Compound, Space group, System, Theory, Result
Ti4InN2S, No. 187, +1.2% isotropic strain within the (11-20) plane, r²SCAN, cell parameter a 3.155 angstrom; lattice parameter c 12.63 angstrom; mass density 5.644 g/cm3; average nearest-neighbour interatomic distance 2.264 angstrom; d_min(Ti–first shell) 2.082 angstrom; first-shell Ti bond distance (max.) 2.154 angstrom
IrAlO4, No. 109, 2.5 GPa, r²SCAN, cell parameter a 6.249 angstrom; lattice parameter c 5.964 angstrom; mass density 8.077 g/cm3; average nearest-neighbour interatomic distance 1.884 angstrom; d_min(Ir–first shell) 1.914 angstrom; first-shell Ir bond distance (max.) 1.974 angstrom
Al8As3Sb5, R3m, -, HSE06, cell parameter a 4.234 angstrom; lattice parameter c 83.04 angstrom; mass density 4.055 g/cm3; average nearest-neighbour interatomic distance 2.560 angstrom; d_min(Sb–first shell) 2.624 angstrom; first-shell Sb bond distance (max.) 2.665 angstrom
Li2CdSiS2Se2, No. 9, +1.5% isotropic strain within the (001) plane, r²SCAN, cell parameter a 11.41 angstrom; lattice constant b 8.057 angstrom; lattice parameter c 7.869 angstrom; mass density 3.458 g/cm3; average nearest-neighbour interatomic distance 2.305 angstrom; d_min(Li–first shell) 2.405 angstrom